Simulation summary

mercuric sulfate, gallium substitutional on mercury (GaHg) in a sheet, 1 of 4 replaced
functional: MS2
remark: doubtful
E_vac − E_VBM: 6.48 eV

TiGeO4 (010) surface (Cmmm, No. 65), t_film = 6.4 Å
functional: PBE
E_vac − E_VBM: 7.85 eV

rock-salt magnesium oxide (110) surface, t_film = 6.0 Å
functional: HSE06@PBE
E_vac − E_VBM: 6.05 eV
experiment: MgO (Fm-3m): ionisation energy 9.1 eV (UPS)

ε-indium monoselenide, free-standing 2D crystal, 2 monolayers
functional: PBE+D3(BJ)
E_vac − E_VBM: 5.63 eV

β-germanium nitride (0001) surface, t_film = 4.7 Å
functional: HSE06@PBE
E_vac − E_VBM: 6.94 eV

Sc2TiSiO7 (Cm), (010) surface, 8.8 Å film
functional: PBE
E_vac − E_VBM: 6.39 eV

CdHgSe2 (11-20) surface (P3m1, No. 156), t_film = 6.5 Å
functional: PBEsol
E_vac − E_VBM: 5.69 eV

cesium magnesium chloride (10-10) surface (P63/mmc, No. 194), t_film = 6.2 Å
functional: PBE0@PBE
E_vac − E_VBM: 7.63 eV